{"compound": "a-InGaZnO4 model prepared by cooling at 3 K/ps", "system": "O atom (bonded to 2 In and 2 Zn; 3.05 Å from the defect) at an O vacancy holding one H (charge +1; as H on metal; the missing O was bonded to 2 In and 1 Ga; nearest metals Ga at 1.8 Å, In at 2.0 Å, In at 2.4 Å, Zn at 3.2 Å and Zn at 3.3 Å)", "method": "HSE06 on r2SCAN geometries", "remark": "such values missed their lab check; a learned potential made the glass", "nuclear quadrupole coupling constant C_Q of ¹⁷O [MHz]": 2.89}